formula & symmetry & theory & hole mass (harmonic mean over directions) [m_e] \\
\hline
Mg3ZnS4 & R-3m & r2SCAN & 0.968 \\